{"compound": "ordered Cd0.875Zn0.125Se", "space_group": "#156", "method": "PET-OMat-S (machine-learned potential)", "minimum optical phonon frequency ω_min at the Γ point (imaginary modes negative) [cm^-1]": 17.93}
{"compound": "Al5InSb6", "space_group": "#157", "system": "(0001) plane strained biaxially by +2%, remaining dimensions unchanged", "method": "LDA", "remark": "doubtful", "total (electronic + ionic) dielectric constant": 14.3}
{"compound": "full-Heusler MnPd2Sb", "method": "TPSS", "net magnetic moment μ [μB/atom]": 1.10, "measured": "saturation moment per atom 1.1 μB (L2_1 Heusler)"}
{"compound": "In3Al2GaSe4Te2", "system": "sheet, uniaxially strained by +3% along a shortest lattice vector, transverse dimensions unchanged", "method": "PBE0@PBE", "electron affinity [eV]": 3.57}
{"compound": "ordered Mg0.4Zn0.6S0.8Se0.2", "space_group": "#160", "method": "PET-MAD-S 1.6 (machine-learned potential)", "bulk modulus K [GPa]": 65}
{"compound": "Sb2GeO5", "space_group": "#36", "method": "PBEsol", "a [angstrom]": 16.07, "b lattice parameter [angstrom]": 5.224, "c-axis lattice parameter [angstrom]": 5.365, "theoretical density [g/cm^3]": 5.844, "⟨d_NN⟩ [angstrom]": 1.892, "minimum first-shell coordination distance d_min of O [angstrom]": 1.767}
{"compound": "ordered Ba0.5Sr0.5TiO3", "space_group": "#25", "method": "HSE06", "calculated bandgap [eV]": 3.29, "measured": "Ba0.5Sr0.5TiO3 (alloy, Pm-3m): optical gap 3.2 eV (film, spin-coated at 8000 rpm on Si, annealed at 850 C, Tauc plot from reflectance)"}
{"compound": "beta-tin silicon", "method": "PBEsol", "minimum optical phonon frequency ω_min at the Γ point (imaginary modes negative) [cm^-1]": 124.3}